Nb3Sb(PO4)6 (Pc) / r2SCAN / conduction-band effective mass: 12.00 mₑ